Crystal; Space group; Functional; Result
Na2LaHgF8; P-1; r²SCAN; "quadrupole coupling size (La) 61.1 MHz; highest NQR line (La) 12.9 MHz"
Ti2FeRh; No. 123; r²SCAN; volume 14.0 Å³/atom